Computed values

Calculations on Sc4IrZn [F-43m] with r²SCAN yield an electrons outside the atoms per formula unit of 0.23.